First-principles data

A Bi atom occupying a Mn lattice site (5-fold site) in trimanganese dinitride (I4/mmm, No. 139) (1 in 24) was studied in PBEsol, where its near-Fermi-level density of states (DOS, window half-width ≈ 0.4 eV) equals 0.648 states/eV per atom, its spin polarization around the Fermi energy equals -15.48 %, its M_tot per cell equals 7.656 μ_B and its largest on-site spin moment equals 2.634 μ_B.
Within r2SCAN, P substituting for Se (3-fold site) in CuBSe2 (C2/m) (1 in 16) is found to have a near-Fermi-level density of states (DOS, window half-width ≈ 0.4 eV) of 0.245 states/eV per atom.
Within PBEsol, a Sr atom occupying a Ca lattice site in CaRh₃Sn₂ (P6mm, No. 183) (1 in 6) is found to have a near-Fermi-level density of states (DOS, window half-width ≈ 0.4 eV) of 0.530 states/eV per atom.
A S atom occupying a Se lattice site (site 1 of 2) in Pd₃NiSe₆ (R3, No. 146) (1 in 24) was studied in r2SCAN (remark: doubtful), where its near-Fermi-level density of states (DOS, window half-width ≈ 0.4 eV) equals 0.481 states/eV per atom.
Within HSEsol, a Ta atom occupying a Nb lattice site (site 1 of 5) in TiNb₁₀ (C2/m, No. 12) (1 in 30) is found to have a near-Fermi-level density of states (DOS, window half-width ≈ 0.4 eV) of 1.200 states/eV per atom.
A Si atom occupying a Ge lattice site in tungsten digermanide (I4/mmm, No. 139) (1 in 18) was studied in r²SCAN+SOC, where its near-Fermi-level density of states (DOS, window half-width ≈ 0.4 eV) equals 0.220 states/eV per atom.
TaNb3Ir2Al6 (P3m1) was studied in PBEsol, where its near-Fermi-level density of states (DOS, window half-width ≈ 0.4 eV) equals 0.529 states/eV per atom and its enthalpy of mixing ΔH_mix from the P63/mmc end members Ta₂IrAl₃ and Nb₂IrAl₃ equals 0.906 meV atom⁻¹.
An In atom occupying a Ni lattice site in L12 Ni₃Fe (16.7% In) was studied in vdW-DF-cx, where its near-Fermi-level density of states (DOS, window half-width ≈ 0.4 eV) equals 1.084 states/eV per atom, its spin polarization around the Fermi energy equals -65.58 %, its M_tot per cell equals 8.176 μ_B and its largest on-site spin moment equals 2.659 μ_B.
Within PBEsol, a neutral O vacancy defect in Zr₂O (P3̄m1, No. 164) (27-atom cell) is found to have a near-Fermi-level density of states (DOS, window half-width ≈ 0.4 eV) of 0.515 states/eV per atom.
Within HISS, a Cl atom occupying a C lattice site in MgHf₂C (R3m, No. 160) (1 in 7) is found to have a near-Fermi-level density of states (DOS, window half-width ≈ 0.4 eV) of 0.379 states/eV per atom.
Within HISS, an Al atom occupying a Pt lattice site (4-fold site) in La₂Pt₃HfGe₄ (P4̄m2, No. 115) (8.33% Al) is found to have a near-Fermi-level density of states (DOS, window half-width ≈ 0.4 eV) of 0.224 states/eV per atom.
Within r²SCAN+rVV10, a neutral O interstitial in TiNiAl₂ (P3m1, No. 156) (36-atom cell) is found to have a near-Fermi-level density of states (DOS, window half-width ≈ 0.4 eV) of 0.609 states/eV per atom.
Within LDA, a Bi atom occupying a Sn lattice site in UAu₂Sn (R3̄m, No. 166) (1 in 8) is found to have a near-Fermi-level density of states (DOS, window half-width ≈ 0.4 eV) of 1.906 states/eV per atom, a M_tot per cell of 0.000 μ_B and a largest on-site spin moment of 1.980 μ_B.
Within PBEsol, MnCo (Pmma, No. 51) is found to have a near-Fermi-level density of states (DOS, window half-width ≈ 0.4 eV) of 1.129 states/eV per atom.
Within r2SCAN, a Ge atom occupying an Al lattice site (site 1 of 2) in RhNiAl₂ (P4/mmm, No. 123) (1 in 12) is found to have a near-Fermi-level density of states (DOS, window half-width ≈ 0.4 eV) of 0.477 states/eV per atom.
Neutral interstitial As in InGa₃N₂As₂ (Pm, No. 6) (32-atom cell) was studied in r²SCAN+SOC, where its near-Fermi-level density of states (DOS, window half-width ≈ 0.4 eV) equals 0.144 states/eV per atom.
A Ti atom occupying a Hf lattice site in HfZrZn₄ (F4̄3m, No. 216) (1 in 4) was studied in r²SCAN+rVV10, where its near-Fermi-level density of states (DOS, window half-width ≈ 0.4 eV) equals 0.442 states/eV per atom, its spin polarization around the Fermi energy equals -8.63 %, its M_tot per cell equals 8.899 μ_B and its largest on-site spin moment equals 1.502 μ_B.
Li₂AlPt₃Pd₆ (C2/m, No. 12) was studied in HISS, where its near-Fermi-level density of states (DOS, window half-width ≈ 0.4 eV) equals 0.508 states/eV per atom and its enthalpy of mixing ΔH_mix from the P4/mmm end members LiPtPd₂ and AlPtPd₂ equals 3.784 meV atom⁻¹.
A neutral Ti vacancy defect in TiCo₇ (Fm3̄m, No. 225) (32-atom cell) was studied in PBEsol (remark: doubtful), where its near-Fermi-level density of states (DOS, window half-width ≈ 0.4 eV) equals 1.257 states/eV per atom, its spin polarization around the Fermi energy equals -44.18 %, its M_tot per cell equals 36.78 μ_B and its largest on-site spin moment equals 1.543 μ_B.
Within r²SCAN-L, an In atom occupying a Sb lattice site in Pt₅SnSb (P4/mmm, No. 123) (1 in 4) (remark: doubtful: the average over energy may be far from the value at the Fermi level itself, and can even change the other way) is found to have a near-Fermi-level density of states (DOS, window half-width ≈ 0.4 eV) of 0.312 states/eV per atom.
Within PBEsol, Fe₆CoPtNi₄ (Cm, No. 8) is found to have a near-Fermi-level density of states (DOS, window half-width ≈ 0.4 eV) of 0.993 states/eV per atom, a spin polarization around the Fermi energy of -21.20 % and a largest on-site spin moment of 2.645 μ_B.
Within r2SCAN, orthorhombic perovskite CaCrO₃ (remark: not the ground state) is found to have a near-Fermi-level density of states (DOS, window half-width ≈ 0.4 eV) of 0.407 states/eV per atom, a spin polarization around the Fermi energy of 100 % and a largest on-site spin moment of 1.812 μ_B. In experiments on CaCrO3 (Pnma), the ordered moment is 1.09 μB (orthorhombic perovskite, for Cr).
A neutral Sc-on-Rh antisite (site 2 of 2) in LaSc5Rh4 (P4/mmm) (40-atom cell) was studied in MS-B86bl, where its near-Fermi-level density of states (DOS, window half-width ≈ 0.4 eV) equals 0.704 states/eV per atom.
Within optB88-vdW, Au₃InBiSb (Amm2, No. 38) is found to have a near-Fermi-level density of states (DOS, window half-width ≈ 0.4 eV) of 0.363 states/eV per atom.